Calculated properties

| crystal | case | functional | remark | Gibbs energy of reaction ΔrG (25 °C, all partial pressures 1 bar) [eV] | Gibbs energy of reaction ΔrG (400 °C, all partial pressures 1 bar) [eV] | Gibbs energy of reaction ΔrG (900 °C, all partial pressures 1 bar) [eV] |
|---|---|---|---|---|---|---|
| densified SiO2 glass | reaction Si-O + NH3 → Si-NH2 + H-O of one molecule with one Si-O bond, representative scissile bond of 1.61 Å, attacked Si center 4-fold coordinated by O, departing O 2-fold by Si with a bond angle of 148° | r2SCAN+rVV10 | this method missed its lab check on reaction energies; the glass is a bond-switching model; other bonds change too | 1.91 | 2.55 | 3.35 |
| borophosphosilicate glass with three B and two P to 14 Si (modelled as Si28B6P4O75) | reaction P=O + H2 → P(H)-OH of one molecule with one P=O bond, at one 1.46 Å bond picked as typical, with the attacked P bonded to 4 O, and the double bond's O to 1 P | r2SCAN+rVV10 | this method missed its lab check on reaction energies; the glass is a bond-switching model | 1.21 | 1.70 | 2.37 |